First-principles data

Task: estimate the MACE-MPA-0 (machine-learned potential) result for a neutral mercury antisite on the cadmium site ($\mathrm{Hg_{Cd}}$) (site 3 of 4) in Cd$_4$Hg$_3$ZnS$_8$ (Pm, monoclinic) (32-site supercell, all Δμ = 0 relative to the elemental phases).
Answer: defect formation energy 1.03 eV